First-principles data

GFN1-xTB (tight binding) gives AlGa5P6 (space group No. 157) an energy of mixing ΔE_mix (reference states: GaP and AlP, both in space group P63mc) of -25.51 meV per atom.